Simulation summary

| compound | space group | theory | remark | result |
|---|---|---|---|---|
| orthorhombic Co₃Cu₃W₂ | Amm2, #38 | GGA-PBEsol | - | density of states within about 0.2 eV of the Fermi level 0.877 states/eV per atom |
| monoclinic Sc₄BN₅ | C2/m, #12 | GGA-PBEsol | without LO-TO splitting | highest zone-center phonon frequency 678 cm⁻¹ |